Zn5Au7La (Imm2) was studied in DFT (r2SCAN) (remark: elastically unstable), where its elastic constant (C11) equals 153 GPa, its elastic constant (C12) equals 81.7 GPa, its elastic constant (C13) equals 86.0 GPa, its elastic constant (C22) equals 147 GPa, its elastic constant (C23) equals 101 GPa and its elastic constant (C33) equals 187 GPa.
Within r2SCAN+U, VBaO3 (Cm) is found to have an elastic constant (C46) of 6.0 GPa.